Calculated properties

Task: estimate the r2SCAN result for La2Mg4CoIr (Amm2, No. 38).
Answer: magnitude of e²qQ/h at the Ir site 580 MHz and maximum iridium nuclear quadrupole resonance (NQR) frequency 331 MHz

Q: What does r2SCAN give for gold-197 Mössbauer spectra of SrAuZnGa2 (I-4m2, No. 119)?
A: The electric quadrupole splitting at the gold nucleus is -0.14 mm/s, the Vzz(Au) is -1.29 ×10²¹ V/m² and the asymmetry parameter of the electric field gradient at Au is 0.00.

Q: What does r2SCAN give for MgBeS2 (Cm, No. 8)?
A: The widest phononic band gap is 6 cm-1.

Q: What does HSE06 give for Tl3Fe2Cl8 (P-1, No. 2)?
A: The maximum magnitude of the atomic-sphere moment μ(Fe) is 4.06 μ_B and the maximum magnitude of the atomic-sphere moment μ(Cl) is 0.17 μ_B.

Q: What does HSE06 give for Fr2CoCrS4 (Fddd)?
A: The calculated minimum direct band gap is 1.76 eV and the calculated energy gap including spin-orbit interaction is 1.24 eV.

Q: What does r2SCAN+SOC give for Ca2MnPt7P3 (I-4m2, No. 119)?
A: The Mn orbital moment for magnetization along the c axis is 0.025 μ_B and the local orbital moment on Mn for spin quantisation along the a axis is 0.023 μ_B.

Q: What does r2SCAN give for iridium-193 Mössbauer spectra of Mg2Ir2Zn (Immm, No. 71)?
A: The electric quadrupole splitting at the iridium nucleus is -4.67 mm/s, the Vzz(Ir) is -28.5 ×10²¹ V/m² and the asymmetry parameter of the electric field gradient at Ir is 0.61.

Q: What does r2SCAN+SOC give for free carriers (electrons) in BaSn2S5 (Pccn, No. 56)?
A: The maximum PF/τ at 300 K is 5.9 ×10¹⁰ W/(m K² s).

Q: What does r2SCAN give for KHTeOF4 (P21, No. 4)?
A: The K root mean square displacement (1D RMSD) at 298 K is 0.169 Å, the H root mean square displacement (1D RMSD) at 298 K is 0.199 Å, the Te root mean square displacement (1D RMSD) at 298 K is 0.139 Å, the O root mean square displacement (1D RMSD) at 298 K is 0.165 Å and the F root mean square displacement (1D RMSD) at 298 K is 0.195 Å.

Task: estimate the r2SCAN+U result for MoOF2 (I4/m).
Answer: ΔE_hull 25 meV per atom and mass density 4.13 g/cm^3

Task: estimate the r2SCAN result for Pt12Si5 (I4/m, No. 87).
Answer: smallest principal Drude plasma energy ħω_p 2.94 eV, lowest plasmon energy 18.23 eV and bandwidth of hyperbolic dispersion 0.00 eV

Task: estimate the r2SCAN result for Ca4GeP (P4/mmm).
Answer: resistivity × MFP, worst axis 61.9 ×10⁻¹⁶ Ω m²

Q: What does r2SCAN+rVV10 with HSE06 band edges give for the P42/nmc ZrO2(101)/R-3m GeSb2Te4(0001) interface (remark: this method missed its lab check)?
A: The conduction band lineup (ZrO2 measured from GeSb2Te4) is 2.13 eV.

Q: What does r2SCAN with HSE06 band edges give for the TaSn2/In2AsP(001) contact (remark: this method failed its lab check)?
A: The barrier height ΦBn is 0.05 eV.

Q: What does HSE06+SOC give for free carriers (electrons) in Sr5P3F (P63/mcm, No. 193)?
A: The thermoelectric power (TEP) at 900 K with doping of 1e+18 per cubic centimetre is -712 μV K⁻¹, the thermoelectric power (TEP) at 900 K with doping of 1e+19 per cubic centimetre is -514 μV K⁻¹, the thermoelectric power (TEP) at 900 K with doping of 1e+20 per cubic centimetre is -316 μV K⁻¹ and the thermoelectric power (TEP) at 900 K with doping of 1e+21 per cubic centimetre is -129 μV K⁻¹.

Task: estimate the r2SCAN result for CaAlAsO (P63mc, No. 186).
Answer: refractive index n⊥ for polarisation normal to c 2.530 and refractive index nc (E ∥ c) 2.150

Q: What does r2SCAN+SOC give for holes in RbCd4As3 (R-3m) (remark: The undoped crystal's own electrons and holes change the coefficient by 10 μV/K or more up to 10¹⁹ per cm³ at 300 K, up to 10²⁰ at 600 K and up to 10²⁰ at 900 K, and the second set's often at heavier doping and lower temperature too. Those values, of which some even have their sign reversed, hang on the gap, and on giving electrons and holes the same relaxation time. r2SCAN usually makes a gap too narrow)?
A: The thermoelectric power (TEP) at 300 K with doping of 1e+19 per cubic centimetre is 25 μV K⁻¹.

Q: What does r2SCAN give for CaLaNi2Pt6B2 (Cmmm)?
A: The Vzz(B) is 0.27 ×10²¹ V/m², the magnitude of e²qQ/h at the B site is 0.263 MHz and the maximum boron nuclear quadrupole resonance (NQR) frequency is 0.150 MHz.

Q: What does r2SCAN+U give for V3O7 (trivanadium heptoxide) (P21, No. 4)?
A: The depth of the other spin channel's band edge below the valence band maximum is 1.36 eV and the opposite-spin CBM relative to the overall CBM is 0.31 eV.

Q: What does HSE06 give for the point defect N(O) in tetragonal barium peroxide?
A: The (+/0) CTL above the VBM is 1.08 eV.

Q: What does r2SCAN give for CuAuZn3 (P21/m)?
A: The magnitude of e²qQ/h at the Au site is 182 MHz and the maximum gold nuclear quadrupole resonance (NQR) frequency is 95.6 MHz.

Task: estimate the r2SCAN result for Co2PdPtSi2 (P4mm, No. 99).
Answer: universal anisotropy index A^U 0.33

Task: estimate the HSE06+SOC result for hole transport in Bi8Te9 (R-3m, No. 166).
Answer: maximum PF/τ at 300 K 1.6 ×10¹⁰ W/(m K² s) and maximum PF/τ at 600 K 3.9 ×10¹⁰ W/(m K² s)

Q: What does r2SCAN give for Ag2Ga2Se3S (C2, No. 5)?
A: The m* (hole polaron) is 0.54 mₑ.

Q: What does r2SCAN give for Y12Co6Sb (Im-3, No. 204)?
A: The mean spins by Hirshfeld partitioning (Co) is 0.83 μB.

Q: What does r2SCAN+U give for Li4NiSbO6 (C2, No. 5)?
A: The me*[010] is 3.8 mₑ, the electron effective mass along a direction 15° from the reciprocal axis c* is 7.1 mₑ and the electron effective mass at 15° from the a axis is 37 mₑ.

Task: estimate the r2SCAN with HSE06 band edges result for Co on W's site in Rb2WO4 (C2/m) (in the growth that favours it most).
Answer: E_f(q = +1, EF = E_VBM) 0.28 eV, E_f(q = 0, EF = E_VBM) 1.69 eV, E_f(q = -1, EF = E_VBM) 5.01 eV, E_f(q = -2, EF = E_VBM) 9.77 eV and E_f(q = -3, EF = E_VBM) 16.91 eV

Q: What does r2SCAN+rVV10 give for Ba4AuSbI2 (P2/m, No. 10)?
A: The atomic volume is 43.1 Å^3/atom.

Q: What does r2SCAN give for gold-197 Mössbauer spectra of Th2CuAuAl6 (P4mm, No. 99)?
A: The electric quadrupole splitting at the gold nucleus is 0.69 mm/s, the Vzz(Au) is 6.51 ×10²¹ V/m² and the asymmetry parameter of the electric field gradient at Au is 0.00.

Task: estimate the r2SCAN+rVV10 result for Cmcm NiB(110) on P6322 CaTa4O11(10-12) (remark: this method failed a lab check: work of separation).
Answer: work per unit area to separate the interface into two free surfaces 1.09 J/m2

Task: estimate the r2SCAN+SOC result for electrons in BiScO3 (C2/c).
Answer: maximum PF/τ at 900 K with a Seebeck coefficient of at least 100 μV/K in magnitude 19 ×10¹⁰ W/(m K² s)

Q: What does r2SCAN give for SrAu2ZnGa2 (P-3m1, No. 164)?
A: The Vzz(Au) is 10.0 ×10²¹ V/m² and the asymmetry parameter of the electric field gradient at Au is 0.00.